formula  case  functional  remark  result
bare tungsten(110)  reaction pyridine → C5H4N* + H* (by C-H scission), 1.13 nm² cell  r2SCAN+rVV10  this method missed its lab check on barriers  barrier height measured from the adsorbed state 0.79 eV; ΔETS (vs. separated reactants) -2.56 eV
one Br atom on substrate-free graphene with a hexagonal six-vacancy cluster and N_C substitutions at its 6 rim sites  -  r2SCAN+rVV10  r2SCAN+rVV10 missed the one such barrier measured; may not be converged  transition-state energy for permeation relative to the free atom 0.18 eV; energy relative to ½ Br2 (at the transition state for passing through) 1.33 eV
wurtzite GaN  substitutional B impurity at the Ga site (BGa), charge +1, spin 1/2, about C3v symmetry, nucleus: Ga with 4 N at 1.93 to 2.05 Å, 5.2 Å from the atom with the most spin, mean of 3 alike  HSE06  the isotropic part lacks core polarization  ⁶⁹Ga principal hyperfine coupling constant (smallest in magnitude) -5.19 MHz; ⁶⁹Ga A-tensor eigenvalue of intermediate magnitude -8.30 MHz; largest-magnitude principal value of the ⁶⁹Ga hyperfine tensor -8.36 MHz
perovskite-type SrTiO3 in which hafnium replaces 1 of the titanium atoms in 4 formula units  (001) film clamped to the lattice of LaNiO3, space group P4  PBEsol  not checked against measurements; for one orientation of the dopants  minimum Γ-point optical phonon wavenumber (20-atom cell, without LO/TO splitting) 100 cm-1; maximum optical phonon frequency at Γ (20-atom cell, LO–TO splitting neglected) 865 cm-1
amorphous InGaZnO4 of low density (5.24 g/cm³)  Ga atom (bonded to 4 O; 3.67 Å from the defect) at an O vacancy (charge +2; the missing O was bonded to 2 In, 1 Ga and 1 Zn; nearest metals Zn at 1.9 Å, Ga at 2.0 Å, In at 2.3 Å, In at 3.1 Å and In at 3.6 Å)  HSE06 on r2SCAN geometries  such values missed their lab check; a learned potential made the glass; includes a lasting rearrangement of the glass  ⁷¹Ga quadrupole coupling C_Q (eQV_zz/h) 19.5 MHz
undercoordinated Si atom with three O neighbours near the interface in model 2 of SiO2 on Si(111)  1.2 Å into the amorphous SiO2 from interface 1  TASK  one site in one model; a nearby site is lower; a lower state of another sort isn't counted; the same calculation in HSE06 missed its lab check  disproportionation energy U_eff for 2 D^q → D^(q+1) + D^(q−1), q = 0 1.94 eV
AlN(0001), with NH2 on three in four of the top Al atoms and NH3 on the rest  Cl atom (bonded to B; accepting 2 H bonds from N; one of 3 alike) of intact adsorbed BCl3, coverage 1.00 per nm²  r2SCAN ΔSCF on r2SCAN+rVV10 geometries  its lab check passed, but had no case like this; the slab has an unscreened polarization field; the slab's own field lowers the top's lines by roughly 0.55 eV against the substrate's  Cl 2p3/2 BE (vs. E_vac of the adsorbate-free surface, one-point calibration to experiment) 202.99 eV
Gd,Ta co-doped antipolar orthorhombic Pbca HfO2 with 12.5% Gd and 12.5% Ta on the cation sites  stress-free, one quasi-random Hf24Gd4Ta4O64 cell  LDA  not checked against measurements  energy relative to the polar orthorhombic Pca2_1 phase -14.3 meV per formula unit